First-principles data

According to r2SCAN+rVV10//rev-vdW-DF2, CH<sub>3</sub> on Cl-precovered (5.7 nm⁻²) Ni-terminated δ-Ni<sub>2</sub>Si(100), b<a<c (slab cell with a surface area of 1.05 nm²) (remark: the same calculation in rev-vdW-DF2 missed its lab check on clean surfaces) has an E<sub>ads</sub> (negative if bound) of -2.27 eV and a change in E<sub>ads</sub> with respect to the pristine surface (positive = less strongly bound) of -0.12 eV.
At the optB88-vdW//rev-vdW-DF2 level, the reaction CH3CHCHN(CH3)CH3* → N(CH3)2* + CH3CHCH* on Ni/Si-terminated NiSi(010) (axes b < a < c) (remark: not checked against measurements) shows a reaction energy at infinite separation of the adsorbed species of -0.50 eV.
At the r2SCAN level, an extra Pt atom in amorphous Si3N4 (charge -1, mean over cells' lowest sites) (remark: this method missed its lab check; a learned potential made the glass; the guest binds to a flaw of the glass in some cells; charge or spin leaves the guest in some cells) shows a shortest interatomic distance from Pt of 2.11 angstrom.
At the HSE06 on r2SCAN geometries level, the metal with the most spin at an O vacancy holding one H (charge 0; with one electron trapped on metals) in amorphous phase of In-Ga-Zn-O with 2:1:3 cation stoichiometry (remark: not checked against measurements; a learned potential made the glass; this method's Ga and In couplings were 30 to 70% too small in two measured radicals; the isotropic part lacks core polarization; such forms are almost never the stable ones; most sites may ionize in a larger cell; some sites aren't minima in HSE06; some sites have a separate and much higher structure than the next lower charge's) shows an isotropic part of the ¹¹⁵In hyperfine tensor, mean over 6 sites where that is In of 3528 MHz, an isotropic hyperfine coupling constant (hfcc) of indium-115, minimum for the 6 sites in which that atom is indium of 1757 MHz, an isotropic hyperfine coupling constant (hfcc) of indium-115, maximum for the 6 sites in which that atom is indium of 5491 MHz and a 1σ of the ¹¹⁵In Fermi-contact hyperfine coupling across 6 sites where that is In of 1482 MHz.